With r2SCAN, we obtain for LaCoAl6 [P4/mmm, #123] a reflectance at a wavelength of 450 nm of 58 %, a reflectance at a wavelength of 550 nm of 56 %, a reflectance at a wavelength of 633 nm of 55 % and a reflectance at a wavelength of 650 nm of 55 %. Calculations on La4Ni3Au [Pmm2, #25] with r2SCAN yield an ε_1 at 633 nm of -2.0 and an Im(ε) at 633 nm of 20.